First-principles data

[r2SCAN] MnPt9Zn2 (P4/mmm): average partial charge on manganese by Bader partitioning = 1.13 e, average partial charge on platinum by Bader partitioning = -0.31 e, average partial charge on zinc by Bader partitioning = 0.81 e
[r2SCAN] Zr3Tc (Immm): average partial charge on zirconium by Bader partitioning = 0.71 e, average partial charge on technetium by Bader partitioning = -2.13 e